With DFT-HSE06, we obtain for a Si dangling bond (backed by two C and one O) with added H near the interface of SiO2 on 3C-SiC(001) (0.8 Å into the 3C-SiC from interface 1) (remark: one site in one model; a lower structure may be missing; this method missed its lab check) a binding energy (positive if bound) relative to interstitial H 3.5 Å into the 3C-SiC (Fermi level at the VBM of 3C-SiC) of -0.02 eV, a binding energy (positive if bound) relative to interstitial H 3.5 Å into the 3C-SiC (Fermi level at mid-gap of 3C-SiC) of 2.20 eV and a binding energy (positive if bound) relative to interstitial H 3.5 Å into the 3C-SiC (Fermi level at the CBM of 3C-SiC) of 3.04 eV.